the reaction cyclo[CH(SiI3)CHCHCHCH]* → (Cp)* + SiI3* on Si-terminated PtSi(011) (axes b < a < c)
functional: harmonic transition-state theory on RPBE//rev-vdW-DF2
log10 of the forward rate constant in s⁻¹ (200 °C): 1.5
log10 of the forward rate constant in s⁻¹ (300 °C): 3.7
log10 of the forward rate constant in s⁻¹ (400 °C): 5.3
log10 of the reaction probability per collision from the gas (300 °C): -9.7

bond scission of adsorbed SiH2I that gives SiHI* and H* on molybdenum (110)
functional: harmonic transition-state theory on optB88-vdW//rev-vdW-DF2
remark: the same calculation in rev-vdW-DF2 missed its lab check on barriers
log10 of the forward rate constant in s⁻¹ (200 °C): 12.5
log10 of the forward rate constant in s⁻¹ (300 °C): 12.7
log10 of the forward rate constant in s⁻¹ (400 °C): 12.8
log10 of the backward rate constant in s⁻¹ (300 °C, per site at unit coverages): 8.1

the reaction Co(iPr-dad)2* → Co(iPr-dad)* + iPr-dad* on Si-terminated CoSi2(111), iPr-dad: 1,4-diisopropyl-1,4-diazabutadiene
functional: harmonic transition-state theory on RPBE//rev-vdW-DF2
remark: DFT didn't follow the whole path; the reactant is unbound in this method, so this means little
log10 of the forward rate constant in s⁻¹ (200 °C): 8.5
log10 of the forward rate constant in s⁻¹ (300 °C): 9.4
log10 of the forward rate constant in s⁻¹ (400 °C): 10.1

dissociation of adsorbed Ir(cyclo[CH2CHCHCHCHCH]) into Ir* and cyclo[CH2CHCHCHCHCH]* on Ir(211)
functional: harmonic transition-state theory on r²SCAN+rVV10//rev-vdW-DF2
remark: the same calculation in rev-vdW-DF2 missed its lab check on barriers; a lower path, on which other bonds change too, may exist
log10 of the forward rate constant in s⁻¹ (200 °C): 3.7
log10 of the forward rate constant in s⁻¹ (300 °C): 5.3
log10 of the forward rate constant in s⁻¹ (400 °C): 6.5
log10 of the backward rate constant in s⁻¹ (300 °C, per site at unit coverages): 5.4

dissociation of adsorbed RuO2 into adsorbed RuO and adsorbed O on the Ru/Si-terminated (110) surface of CsCl-type RuSi
functional: harmonic transition-state theory on r²SCAN+rVV10//rev-vdW-DF2
remark: the same calculation in rev-vdW-DF2 missed its lab check on barriers; the surface itself rearranges; the barrier may be too low, as DFT didn't follow the whole path; the barrier may be far too high, as the path may not begin at the reactant's lowest pose
log10 of the forward rate constant in s⁻¹ (200 °C): 1.3
log10 of the forward rate constant in s⁻¹ (300 °C): 3.4
log10 of the forward rate constant in s⁻¹ (400 °C): 4.9

CH2C(O)CHCC* → CCCHCO* + CH2* on Ru(10-11)
functional: harmonic transition-state theory on r²SCAN+rVV10//rev-vdW-DF2
remark: the same calculation in rev-vdW-DF2 missed its lab check on barriers
log10 of the forward rate constant in s⁻¹ (200 °C): 3.0
log10 of the forward rate constant in s⁻¹ (300 °C): 4.8
log10 of the forward rate constant in s⁻¹ (400 °C): 6.1
log10 of the backward rate constant in s⁻¹ (300 °C, per site at unit coverages): 4.0

reaction Rh(Me-amd)(CO)2* + O* → Rh(CH3NC(CH3)NCH2)(CO)2* + OH* on Rh(111), Me-amd: N,N'-dimethylacetamidinate
functional: harmonic transition-state theory on optB88-vdW//rev-vdW-DF2
remark: the same calculation in rev-vdW-DF2 missed its lab check on barriers
log10 of the forward rate constant in s⁻¹ (200 °C, per site at unit coverages): 0.4
log10 of the forward rate constant in s⁻¹ (300 °C, per site at unit coverages): 2.5
log10 of the forward rate constant in s⁻¹ (400 °C, per site at unit coverages): 4.0

surface step AlH3(N(CH3)3)* → AlH2(N(CH3)3)* + H* on the Al/Co-terminated CoAl(110) surface
functional: harmonic transition-state theory on r²SCAN+rVV10//rev-vdW-DF2
remark: the same calculation in rev-vdW-DF2 missed its lab check on barriers; it probably has a faster way to split; the slab's lower magnetic state isn't used
log10 of the forward rate constant in s⁻¹ (200 °C): 12.9
log10 of the forward rate constant in s⁻¹ (300 °C): 13.0
log10 of the forward rate constant in s⁻¹ (400 °C): 13.0
log10 of the backward rate constant in s⁻¹ (300 °C, per site at unit coverages): 9.8
log10 of the reaction probability per collision from the gas (300 °C): 0.0

HI* + * → H* + I* on Al/Sc-terminated Al3Sc(111), with * a surface site
functional: harmonic transition-state theory on RPBE//rev-vdW-DF2
remark: the saddle is mainly another motion than the bond's breaking
log10 of the forward rate constant in s⁻¹ (200 °C): 12.2
log10 of the forward rate constant in s⁻¹ (300 °C): 12.4
log10 of the forward rate constant in s⁻¹ (400 °C): 12.5
log10 of the backward rate constant in s⁻¹ (300 °C, per site at unit coverages): -1.6
log10 of the reaction probability per collision from the gas (300 °C): -1.6

surface reaction SiH2Cl* → SiH2* + Cl* on the Ni-terminated δ-Ni2Si(100) surface (axes b < a < c)
functional: harmonic transition-state theory on r²SCAN+rVV10//rev-vdW-DF2
remark: the same calculation in rev-vdW-DF2 missed its lab check on barriers
log10 of the forward rate constant in s⁻¹ (200 °C): 7.7
log10 of the forward rate constant in s⁻¹ (300 °C): 8.6
log10 of the forward rate constant in s⁻¹ (400 °C): 9.2
log10 of the backward rate constant in s⁻¹ (300 °C, per site at unit coverages): 10.3

reaction cyclo[CCHCHCHCH]* → CHCHCHCHC* on Si-terminated C54-TiSi2(111)
functional: harmonic transition-state theory on RPBE//rev-vdW-DF2
remark: the surface itself rearranges
log10 of the forward rate constant in s⁻¹ (200 °C): -0.4
log10 of the forward rate constant in s⁻¹ (300 °C): 2.1
log10 of the forward rate constant in s⁻¹ (400 °C): 3.8
log10 of the backward rate constant in s⁻¹ (300 °C): -1.9

the reaction SiH3SiH* → SiH3* + SiH* on Si-terminated TaSi2(10-12)
functional: harmonic transition-state theory on RPBE//rev-vdW-DF2
log10 of the forward rate constant in s⁻¹ (200 °C): 5.9
log10 of the forward rate constant in s⁻¹ (300 °C): 7.2
log10 of the forward rate constant in s⁻¹ (400 °C): 8.1
log10 of the backward rate constant in s⁻¹ (300 °C, per site at unit coverages): 5.0

bond scission of adsorbed NH3 that gives NH2* and H* on copper (111)
functional: harmonic transition-state theory on r²SCAN+rVV10//rev-vdW-DF2
remark: the same calculation in rev-vdW-DF2 missed its lab check on barriers
log10 of the forward rate constant in s⁻¹ (200 °C): -2.6
log10 of the forward rate constant in s⁻¹ (300 °C): 0.0
log10 of the forward rate constant in s⁻¹ (400 °C): 1.9
log10 of the backward rate constant in s⁻¹ (300 °C, per site at unit coverages): 3.3
log10 of the reaction probability per collision from the gas (300 °C): -8.4

the reaction Ni(EtCp)2* → Ni(cyclo[C(CHCH3)CHCHCHCH])(EtCp)* + H* on Al/Ni-terminated NiAl(110) precovered with 12.2 Al per nm², 1.64 nm² cell
functional: harmonic transition-state theory on RPBE//rev-vdW-DF2
remark: may be too fast, as any rise to the separated fragments isn't counted
log10 of the forward rate constant in s⁻¹ (200 °C): 1.0
log10 of the forward rate constant in s⁻¹ (300 °C): 3.1
log10 of the forward rate constant in s⁻¹ (400 °C): 4.6
log10 of the reaction probability per collision from the gas (300 °C): -16.4

the reaction Mo(NH)Cl2* → Mo(NH)Cl* + Cl* on Mo/N-terminated β-Mo2N(001)
functional: harmonic transition-state theory on r²SCAN+rVV10//rev-vdW-DF2
remark: the same calculation in rev-vdW-DF2 missed its lab check on barriers
log10 of the forward rate constant in s⁻¹ (200 °C): 12.4
log10 of the forward rate constant in s⁻¹ (300 °C): 12.4
log10 of the forward rate constant in s⁻¹ (400 °C): 12.4
log10 of the backward rate constant in s⁻¹ (300 °C, per site at unit coverages): 9.4

Al(CH3)Cl* → Al(CH3)* + Cl* on the Al-terminated Al3Ta(110) surface
functional: harmonic transition-state theory on optB88-vdW//rev-vdW-DF2
remark: the same calculation in rev-vdW-DF2 missed its lab check on barriers
log10 of the forward rate constant in s⁻¹ (200 °C): 8.4
log10 of the forward rate constant in s⁻¹ (300 °C): 9.4
log10 of the forward rate constant in s⁻¹ (400 °C): 10.1
log10 of the backward rate constant in s⁻¹ (300 °C, per site at unit coverages): 13.1

reaction Ru(Me-amd)2* + H* → Ru(Me-amd)* + HMe-amd* on Al-terminated RuAl(100), HMe-amd: N,N'-dimethylacetamidine, Me-amd: N,N'-dimethylacetamidinate
functional: harmonic transition-state theory on RPBE//rev-vdW-DF2
remark: only an estimate, as no saddle converged
log10 of the forward rate constant in s⁻¹ (200 °C, per site at unit coverages): -7.1
log10 of the forward rate constant in s⁻¹ (300 °C, per site at unit coverages): -3.4
log10 of the forward rate constant in s⁻¹ (400 °C, per site at unit coverages): -0.9
log10 of the backward rate constant in s⁻¹ (300 °C, per site at unit coverages): 1.2

reaction SiC* → C* + Si* on Co/Si-terminated CoSi(100)
functional: harmonic transition-state theory on r²SCAN+rVV10//rev-vdW-DF2
remark: the same calculation in rev-vdW-DF2 missed its lab check on barriers; the slab's lower magnetic state isn't used
log10 of the forward rate constant in s⁻¹ (200 °C): 1.5
log10 of the forward rate constant in s⁻¹ (300 °C): 3.5
log10 of the forward rate constant in s⁻¹ (400 °C): 4.8

surface step Ti(C2H5)Br3* + H* → TiBr3* + C2H6* on γ-TiAl(110) terminated by Al
functional: harmonic transition-state theory on r²SCAN+rVV10//rev-vdW-DF2
remark: the same calculation in rev-vdW-DF2 missed its lab check on barriers; a much lower path may exist; the slab's lower magnetic state isn't used
log10 of the forward rate constant in s⁻¹ (200 °C, per site at unit coverages): -1.3
log10 of the forward rate constant in s⁻¹ (300 °C, per site at unit coverages): 1.3
log10 of the forward rate constant in s⁻¹ (400 °C, per site at unit coverages): 3.2

HCl* dissociation to Cl* and H* on the Si-terminated NbSi2(10-12) surface
functional: harmonic transition-state theory on r²SCAN+rVV10//rev-vdW-DF2
remark: the same calculation in rev-vdW-DF2 missed its lab check on barriers; the saddle has no imaginary mode on a rigid slab; the saddle is mainly another motion than the bond's breaking
log10 of the forward rate constant in s⁻¹ (200 °C): 11.8
log10 of the forward rate constant in s⁻¹ (300 °C): 11.7
log10 of the forward rate constant in s⁻¹ (400 °C): 11.7
log10 of the backward rate constant in s⁻¹ (300 °C, per site at unit coverages): -2.8
log10 of the reaction probability per collision from the gas (300 °C): -0.6

the reaction IrF* → Ir* + F* on Si-terminated IrSi(011) (axes b < a < c)
functional: harmonic transition-state theory on r²SCAN+rVV10//rev-vdW-DF2
remark: the same calculation in rev-vdW-DF2 missed its lab check on barriers; the saddle has no imaginary mode on a rigid slab; an earlier saddle may be higher
log10 of the forward rate constant in s⁻¹ (200 °C): 7.6
log10 of the forward rate constant in s⁻¹ (300 °C): 8.4
log10 of the forward rate constant in s⁻¹ (400 °C): 8.9
log10 of the backward rate constant in s⁻¹ (300 °C, per site at unit coverages): -1.2

surface reaction SiHN(CH3)2(ad) → N(CH3)2(ad) + SiH(ad) on Si-terminated MoSi2(10-11) (hexagonal phase)
functional: harmonic transition-state theory on RPBE//rev-vdW-DF2
log10 of the forward rate constant in s⁻¹ (200 °C): 10.3
log10 of the forward rate constant in s⁻¹ (300 °C): 10.8
log10 of the forward rate constant in s⁻¹ (400 °C): 11.2
log10 of the backward rate constant in s⁻¹ (300 °C, per site at unit coverages): 8.5

WBr5 + Zn → WBr4 + ZnBr reaction with all species adsorbed on W(110)
functional: harmonic transition-state theory on optB88-vdW//rev-vdW-DF2
remark: the same calculation in rev-vdW-DF2 missed its lab check on barriers; only an estimate, as no saddle converged
log10 of the forward rate constant in s⁻¹ (200 °C, per site at unit coverages): 10.4
log10 of the forward rate constant in s⁻¹ (300 °C, per site at unit coverages): 10.7
log10 of the forward rate constant in s⁻¹ (400 °C, per site at unit coverages): 11.0
log10 of the backward rate constant in s⁻¹ (300 °C, per site at unit coverages): 4.7

SiF4* → SiF3* + F* on Si/Ti-terminated Ti5Si3(0001)
functional: harmonic transition-state theory on r²SCAN+rVV10//rev-vdW-DF2
remark: the same calculation in rev-vdW-DF2 missed its lab check on barriers; run without spin, with rev-vdW-DF2's change with spin added; the program warned about an electronic state; the barrier may be too low, as DFT didn't follow the whole path
log10 of the forward rate constant in s⁻¹ (200 °C): 11.2
log10 of the forward rate constant in s⁻¹ (300 °C): 11.5
log10 of the forward rate constant in s⁻¹ (400 °C): 11.8
log10 of the backward rate constant in s⁻¹ (300 °C, per site at unit coverages): -1.7
log10 of the reaction probability per collision from the gas (300 °C): 0.0

the reaction H2O* + I* → HI* + OH* on Si-terminated Mo3Si(110)
functional: harmonic transition-state theory on RPBE//rev-vdW-DF2
log10 of the forward rate constant in s⁻¹ (200 °C, per site at unit coverages): 4.1
log10 of the forward rate constant in s⁻¹ (300 °C, per site at unit coverages): 5.5
log10 of the forward rate constant in s⁻¹ (400 °C, per site at unit coverages): 6.5
log10 of the backward rate constant in s⁻¹ (300 °C, per site at unit coverages): 9.5

the reaction Ti(NH2)F* → Ti(NH)F* + H* on N/Ti-terminated TiN(100)
functional: harmonic transition-state theory on r²SCAN+rVV10//rev-vdW-DF2
remark: the same calculation in rev-vdW-DF2 missed its lab check on barriers; the barrier may be too low, as DFT didn't follow the whole path
log10 of the forward rate constant in s⁻¹ (200 °C): 4.8
log10 of the forward rate constant in s⁻¹ (300 °C): 6.2
log10 of the forward rate constant in s⁻¹ (400 °C): 7.2
log10 of the backward rate constant in s⁻¹ (300 °C, per site at unit coverages): 9.9